DFT results

crystal, space group, case, functional, remark, result
"loss of one H atom from adsorbed N2H4 to the Ru(0001) surface, leaving NH2NH* and H*", -, -, rev-vdW-DF2, not checked against measurements, "reaction energy E_rxn, non-interacting separate adsorbates -0.74 eV"
amorphous InGaZnO4 (cooled at 270 K/ps), -, "In atom (neighbours O at 2.06, 2.15, 2.19, 2.20, 2.21 and 2.37 Å; nearest metal Ga at 3.09 Å; 3.48 Å from the defect) at interstitial H (charge 0; as H on metal; nearest metals Zn at 1.7 Å, Ga at 2.4 Å, Zn at 2.5 Å, Ga at 2.8 Å and In at 3.0 Å)", r2SCAN, a learned potential made the glass; the structure isn't a minimum in HSE06; this form is never the stable one in HSE06, Ns↑ − Ns↓ in the atom's PAW sphere -0.001 electrons; p-orbital spin population in the atom's PAW sphere -0.001 electrons; nd↑ − nd↓ in the atom's PAW sphere 0.001 electrons
Σ51 (551)[1-10] symmetric tilt grain boundary in diamond-cubic Si, -, -, HSE06, not checked against measurements, excess energy of the grain boundary per unit area 0.496 J/m^2
gas-phase dissociation ZnCl(hmds)⁻ → Zn(hmds) + Cl⁻, -, hmds: bis(trimethylsilyl)amido, ωB97M-V//ωB97X-D3(BJ), not checked against measurements, D(0 K) 1.79 eV
gas-phase reaction MoF5(NH2) → MoF5 + NH2, -, -, PBE0-D3(BJ), not checked against measurements, reaction enthalpy for bond cleavage at 298 K 212.1 kJ mol⁻¹; ΔS_rxn at 298 K and 1 bar 179 J/(mol K)
isolated neutral N–Al atom pair, -, "lowest-lying state found, unrestricted orbitals", scalar-relativistic LDA, unlike r2SCAN's, excess of α over β electrons at an interatomic distance of 1.5 Å 0.00
a parallel bilayer of boron phosphide on WS2 in AbA Ca stacking, -, "sites lettered from the bottom, anions in capitals, strained to a common lattice", HSE06-D3(BJ) on r2SCAN+rVV10 geometries, "not checked against measurements; sensitive to the layer spacing, which this method didn't relax", energy relative to AbA Bc stacking 52.92 meV per unit cell
β-Si3N4(0001) with 6.0 OH and 6.0 NH per nm², -, "reaction O-[C3H9Si]* + MoCl5 → O-MoCl4* + [C3H9Si]Cl at a full inhibitor layer of (dimethylamino)trimethylsilane (bound by SiMe3(NMe2) + H* → SiC3H9* + C2H7N; 2.0 per nm²), 1.50 nm² cell", HSE06-D3(BJ)//r2SCAN+rVV10, "not checked against measurements; from a constrained structure, not a true saddle; its electronic state is in doubt; the slab has a lower form", transition-state energy relative to the separated reactants 2.07 eV; transition-state energy relative to the adsorbed state 2.65 eV
α-alumina, "R-3c, No. 167", "C atom occupying an Al lattice site (C_Al), charge 0, spin 1/2, about C3 symmetry, nucleus: O with 3 Al at 1.76 to 1.86 Å, 2.63 Å from the atom with the most spin, mean of 3 alike", r2SCAN on HSE06 geometries, in a test radical the isotropic part was over 25% off the all-electron value, isotropic ¹⁷O HFCC -6.32 MHz; b(¹⁷O) in A∥ = a + 2b -2.51 MHz
wurtzite zinc oxide, -, "Na atom occupying a Zn lattice site adjacent to a Mg atom occupying a Zn lattice site (Na_Zn–Mg_Zn), charge -1, atom: O with 1 Mg at 1.91 Å, 2 Zn at 1.91 Å and 1 Na at 2.18 Å, 1.9 Å from the defect", r2SCAN ΔSCF, such values missed their lab check, "ΔEB(O 1s) relative to the perfect crystal -1.22 eV; O 1s BE shift due to initial-state effects, relative to the perfect lattice -1.56 eV; final-state contribution to the O 1s core-level shift relative to the perfect crystal 0.34 eV"
clean C54 TiSi2(001) surface, -, "Cl atom (bonded to Ti of the surface; one of 2 alike) of reacted SiH2Cl2 (split into SiH2 (on Si and Ti) and 2 × Cl (on Ti)), θ = 0.64 nm⁻²", RPBE ΔSCF on r2SCAN+rVV10 geometries, "its lab check passed, but had no case like this; the thin slab distorts; the surface is metastable, as it has a lower form; other products may be lower", "Cl 2p3/2 BE (vs. EF, one-point calibration to experiment) 198.02 eV"
gaseous TaPhF4, -, name: tetrafluoro(phenyl)tantalum, r2SCAN-D4//ωB97X-D3(BJ), not checked against measurements, vertical ionization energy 9.62 eV; adiabatic ionization energy 9.20 eV; E(neutral) − E(anion) with both at the neutral equilibrium geometry 0.86 eV; EA (adiabatic) 1.26 eV; first VDE of the corresponding monoanion 1.63 eV
bixbyite indium oxide, -, "N atom occupying an O lattice site adjacent to an Al atom occupying an In lattice site (N_O–Al_In), most stable configuration of each charge state", r2SCAN, the supercell may bias an open shell's anisotropy; not checked against measurements, "lower bound over defect orientations of the formation energy change per unit tensile biaxial strain in the (001) plane, charge +2, Fermi level at VBM -37 meV/%; biaxial strain coefficient of the defect formation energy ((001) plane, tensile positive), highest value over all orientations, charge state +2, Fermi energy at the valence-band edge 128 meV/%; strain sensitivity of the defect formation energy under [110] uniaxial tensile stress, signed minimum over orientations (q = +2, Fermi level at VBM) -58 meV/%; maximum strain derivative of the defect formation energy over orientations, uniaxial tension along [110], charge state +2, Fermi level at the VBM 64 meV/%"
amorphous In-Ga-Zn-O (In:Ga:Zn = 1:2:1), -, "O atom (neighbours Ga at 1.84 Å (which has 4 O), Ga at 1.86 Å (4 O), Zn at 1.89 Å (4 O); 2.48 Å from the defect) at an O vacancy (charge +2; the missing O was bonded to 3 Ga; nearest metals Ga at 2.5 Å, Ga at 2.7 Å, Ga at 3.3 Å, Zn at 3.3 Å and Zn at 3.4 Å)", HSE06 ΔSCF on r2SCAN geometries, "not checked against measurements; a learned potential made the glass; includes a lasting rearrangement of the glass; without the cell's charged background, about 0.2 eV higher per unit of positive charge", "O 1s chemical shift in binding energy, referenced to the average of all O sites in the defect-free film 0.74 eV"
gas-phase reaction LaHCl2 → LaCl2 + H, -, -, a collision-limit estimate on r2SCAN-D4//PBE0-D3(BJ), not checked against measurements, log10 of the upper-bound first-order rate constant (s⁻¹) in the high-pressure limit at 200 °C -15.2; log10 of the upper-bound first-order rate constant (s⁻¹) in the high-pressure limit at 300 °C -9.8; log10 of the upper-bound first-order rate constant (s⁻¹) in the high-pressure limit at 400 °C -6.0
Si-H oxidation of Si(OH)3-H by CH3COOOH(aq), -, "stepwise oxidation mechanism, 3 additional explicit waters, etchant concentration 1 mol/L", ωB97M-V/SMD//B3LYP-D4, "this method missed its lab check; probably too high, as this functional overestimates saddles with a long O-O bond", "electronic energy of the third transition state relative to the separated reactants (H-O forms, Si-H breaks, O-O breaks and 2 H transfers) 46.3 kJ/mol"
isolated neutral Ti–Sb atom pair, -, "lowest electronic state found, relative to the separated-atom limit", scalar-relativistic ωB97M-V, not checked against measurements, interaction energy ΔE_int at 0.25 Å 11418.3 eV; interaction energy ΔE_int at 0.3 Å 7373.3 eV; interaction energy ΔE_int at 0.35 Å 4970.0 eV; interaction energy ΔE_int at 0.4 Å 3485.7 eV; interaction energy ΔE_int at 0.45 Å 2530.2 eV; interaction energy ΔE_int at 0.5 Å 1885.4 eV
"P21/c Hf0.5Zr0.5O2 with 6.25% of the cations replaced by Al, charge-balanced by O vacancies at 1.56% site concentration", -, "epitaxially strained to the (001) plane of the polar phase at -1% biaxial strain, in its own lowest-energy orientation, single Hf15Zr15Al2O63 SQS", r2SCAN+rVV10, -, ECN of O 3.3; mean bond distance of O to its bonded neighbours 2.105 Å
amorphous In-Ga-Zn-O (In:Ga:Zn = 3:1:2), -, "In atom (with a share of the trapped electrons; neighbours O at 2.13, 2.17 and 2.30 Å; nearest metal Ga at 2.59 Å; 5.25 Å from the defect) at an O vacancy holding one H (charge -1; as H on metal; the missing O was bonded to 2 In and 1 Ga; nearest metals In at 2.0 Å, In at 2.3 Å, Ga at 2.4 Å, Ga at 3.0 Å and Zn at 3.5 Å)", LAK on r2SCAN geometries, "such values missed their lab check, which had only other elements; a learned potential made the glass; metals trap two of the electrons, and in HSE06 such forms are almost never as stable as charge +1", C_Q (e²qQ/h) of ¹¹⁵In -419 MHz; EFG asymmetry parameter η 0.58
amorphous SiO2 with 4.1 OH/nm², -, "(benzene)(1,3-cyclohexadiene)ruthenium adsorbed, supercell area of 1.45 nm²", transition-state theory on rev-vdW-DF2//r2SCAN+rVV10, not checked against measurements; one patch of a glass that a learned potential made; the slab has a lower form, kB T² d ln k_des/dT for molecular desorption at 250 °C 0.83 eV; log10(k_des/s⁻¹) for molecular desorption at 150 °C 8.0; log10(k_des/s⁻¹) for molecular desorption at 250 °C 9.9; log10(k_des/s⁻¹) for molecular desorption at 350 °C 11.2; log10(k_des/s⁻¹) for molecular desorption at 450 °C 12.1
a-InGaZnO (In:Ga:Zn = 2:1:1) with one O atom replaced by Cl, -, "in place of an O atom that was bonded to two Zn (1.99, 2.02 Å) and two In (2.15, 2.17 Å)", HSE06 (relaxed in HSE06), a learned potential made the glass; not checked against measurements; one site in one model; includes a lasting rearrangement of the glass, Ec − ε(+1/−1) -0.34 eV
m-hafnium oxide, -, "missing O atom adjacent to a Nb atom occupying a Hf lattice site (v_O–Nb_Hf), 4-fold Hf-coordinated O site, mean distance 2.20 Å, total magnetic moment 0 μB for q = +1 and 1 μB for q = 0", DD-r2SCAN, "such barriers missed their lab check, and real ones can be far lower", "electron capture barrier Eb (classical, CCD, initial charge state q = +1) 0.67 eV; Marcus activation energy for electron capture by the defect in charge state +1 0.61 eV"
one Co atom on free-standing monolayer 1T-HfS2 with one S vacancy in the upper face, -, where it lands from above, r2SCAN+rVV10, this method missed its lab check, Δz from the sheet mid-plane (positive upward) 1.79 Å
bare Mo(110), -, "Pt atom (in C8H13Pt; bonded to 3 C, and to 3 Mo of the surface) of the adsorbed product of the step Pt(MeCp)Me3 → Pt(MeCp)Me2* + Me*, coverage 0.89 per nm²", r2SCAN+rVV10, the product may have lower forms, smallest bonded Pt–C distance 2.10 Å; distance from Pt to its farthest bonded C neighbor 2.14 Å; shortest Pt–Mo_surf bond distance 2.64 Å; maximum Pt–Mo bond distance to the substrate 2.74 Å; height above the topmost non-hydrogen atom of the adsorbate-free surface 2.2 Å
a-InZnO (In:Zn = 1:2), -, "O atom (neighbours Zn at 1.90 Å (which has 4 O), Zn at 1.98 Å (3 O), Zn at 2.01 Å (4 O), In at 2.36 Å (6 O); 3.77 Å from the defect) at an O vacancy holding one H (charge 0; as H on metal; the missing O was bonded to 1 In and 3 Zn; nearest metals Zn at 2.0 Å, Zn at 2.2 Å, Zn at 2.3 Å, In at 2.4 Å and Zn at 2.7 Å)", HSE06 on r2SCAN geometries, a learned potential made the glass; it may ionize in a larger cell; this form is never the stable one in HSE06, Ns↑ − Ns↓ in the atom's PAW sphere 0.007 electrons; p-orbital spin population in the atom's PAW sphere 0.060 electrons
"GaN, layered hexagonal, buckling suppressed by constraint, Sc dopant on 50% of cation sites", -, "in-plane lattice fixed to that of wurtzite (0001) at -3% biaxial strain, one Ga24Sc24N48 special quasirandom structure", HSE06 on r2SCAN+rVV10 geometries, not checked against measurements, "valence band maximum relative to that of the wurtzite film, aligned at the anions 1.00 eV; CBM relative to the wurtzite film's CBM (anion-aligned) -0.42 eV"
"otherwise clean Si(001)-2×1, with one C atom just under the site", -, "reaction SiH3* → SiH2* + H* (decomposition of an adsorbed fragment; the group's H moves to a surface Si atom that is three or more bonds from its site, and its Si atom bonds to a surface Si atom that is two bonds from its site) at the two atoms of one dimer (Si-SiH3 and Si-H), 2.36 nm² cell", r2SCAN+rVV10, -, E_ZPE(TS) − E_ZPE(initial state) -0.08 eV
"Ge(100)-(2×1), with one H on each dimer atom", -, "C atom (in C9H24HfN3; bonded to 2 H, N and C; one of 3 alike) of the adsorbed product of the step Ge-H* + Hf(NEtMe)4 → Ge-Hf(NEtMe)3* + HNEtMe, coverage 0.78 per nm²", r2SCAN+rVV10, the product may have lower forms, d(C–H) 1.10 Å; d(C–N) 1.45 Å; r(C-C) 1.52 Å; height above the topmost non-hydrogen atom of the adsorbate-free surface 4.0 Å
amorphous In-Ga-Zn-O (In:Ga:Zn = 4:2:3), -, "Zn atom (bonded to 5 O; 3.73 Å from the defect) at an O vacancy holding one H (charge +1; as H on metal; the missing O was bonded to 2 In and 1 Zn; nearest metals In at 2.0 Å, Zn at 2.1 Å, In at 2.1 Å, Ga at 3.5 Å and In at 3.5 Å)", HSE06 on r2SCAN geometries, such values missed their lab check; a learned potential made the glass, ⁶⁷Zn quadrupolar coupling constant C_Q 21.1 MHz
a-InZnO (In:Zn = 1:1), -, "O atom (bonded to 2 In and 2 Zn; 3.33 Å from the defect) at an O vacancy (charge 0; the missing O was bonded to 1 In and 3 Zn; nearest metals In at 1.7 Å, Zn at 1.7 Å, Zn at 1.7 Å, Zn at 2.6 Å and Zn at 3.3 Å)", LAK on r2SCAN geometries, such values missed their lab check; a learned potential made the glass, C_Q(¹⁷O) 1.36 MHz
Cu(111) with adsorbed CH2C(O)CHC(O)O, -, -, optB88-vdW//rev-vdW-DF2, the same calculation in rev-vdW-DF2 missed its lab check, "formation energy E_f with respect to gaseous CH4, H2O and H2 5.80 eV"
CH3CN(ads) on NiSi(111) with Ni/Si termination, -, -, r2SCAN+rVV10//rev-vdW-DF2, the same calculation in rev-vdW-DF2 missed its lab check on binding energies, Gibbs free energy change on adsorption (harmonic) at 200 °C and 10 Pa -0.78 eV; Gibbs free energy change on adsorption (harmonic) at 300 °C and 10 Pa -0.51 eV; Gibbs free energy change on adsorption (harmonic) at 400 °C and 10 Pa -0.23 eV